Calculated properties

At the DFT-HSE06 level, the ordered AgTe0.5S1.5 (1 1 0) surface in Cmc2_1 (top layer 2 S, then Ag, from the bulk band edges) shows an ionization energy of 5.91 eV. At the DFT-r2SCAN level, the Sr4AlRuO8 (0 1 0) surface in Cmmm (top layer 2 O, then 2 Sr) shows a surface energy of 0.73 J/m2. According to DFT-r2SCAN, Zn on Ga's site next to a vacancy of In in InGaZnO4 in P2/m (an ordered alloy) (remark: Zn_Ga–v_In can rearrange into a lower defect) has a metastable transition level above valence band (-2/-3) of 0.76 eV. According to r2SCAN with HSE06 band edges, Co_Zn in ZnSiAsP in I2_12_12_1 (remark: further charges may be stable) has a unpaired electrons (charge 0) of 3 and a unpaired electrons (charge -1) of 2. According to r2SCAN with HSE06 band edges, V_O in Sr3WO6 in R-3 (18f site at (0.03, 0.18, 0.41), most favorable growth conditions for the defect) (remark: further charges may be stable) has a formation energy with Fermi level at valence band top (charge +2) of -5.09 eV, a formation energy with Fermi level at valence band top (charge +1) of -1.75 eV and a formation energy with Fermi level at valence band top (charge 0) of 2.32 eV. According to DFT-r2SCAN, a neutral Ir vacancy in IrS2 in Pnma (site 4c at 0.3 0.25 0.06, Ir-rich) has a defect formation energy of 2.92 eV. At the DFT-r2SCAN level, migration of the silver interstitial in rhombohedral LiTaO3 (charge state +1) (remark: this method missed its lab check) shows a migration barrier (in all three dimensions) of 1.98 eV. According to DFT-r2SCAN, the SrIr2O6 (0001) surface in P-31m (top layer half a plane of Sr, then 3 O) has a filled surface states above valence top of 0.10 eV and a tensile surface stress averaged over directions of -0.8 N/m. At the DFT-HSE06 level, migration of the gold interstitial in β-Si3N4 (charge state +1) (remark: this method missed its lab check) shows a migration barrier (along [0 0 1]) of 0.22 eV. At the DFT-HSE06 level, V_Ga in ordered Ga0.75Al0.25P in P-43m (remark: further charges may be stable) shows a transition level above valence band (+3/+1) of 0.59 eV, a transition level below conduction band (+3/+1) of 1.71 eV, a transition level above valence band (+1/-2) of 1.04 eV, a transition level below conduction band (+1/-2) of 1.26 eV, a transition level above valence band (-2/-3) of 1.41 eV and a transition level below conduction band (-2/-3) of 0.89 eV. At the DFT-r2SCAN level, a dilute Sn impurity in Co2B in I4/mcm (remark: it replaces Co; with a chemical potential of 0.0 eV for the replaced atom) shows a heat of solution from its element of 2.60 eV. According to DFT-r2SCAN, the Ag4P2S7 (1 1 0) surface in C2/c (top layer S, then Ag and 2 S) has a surface energy of 0.27 J/m2. At the PBE0 level, Cl_O–Sc_Zr in monoclinic ZrO2 shows a binding energy (positive if they attract) (Cl_O(+1) + Sc_Zr(-1) → Cl_O–Sc_Zr(0)) of 0.71 eV and a binding energy (positive if they attract) (Cl_O(0) + Sc_Zr(-1) → Cl_O–Sc_Zr(-1)) of 0.57 eV. According to DFT-HSE06, V_Cl in AcCl3 in P6_3/m has a transition level above valence band (+1/0) of 4.90 eV, a transition level below conduction band (+1/0) of 1.47 eV, a transition level above valence band (0/-1) of 5.77 eV and a transition level below conduction band (0/-1) of 0.60 eV. According to DFT-r2SCAN, Ca_Hf–Zr_Hf in baddeleyite-type HfO2 (remark: the host may rearrange around Ca_Hf–Zr_Hf(0); the host may rearrange around Ca_Hf(0)) has a binding energy (positive if they attract) (Ca_Hf(0) + Zr_Hf(0) → Ca_Hf–Zr_Hf(0)) of 0.04 eV. According to r2SCAN+rVV10, NiPSe4 in C2/m has a volume of 20.2 Å³/atom.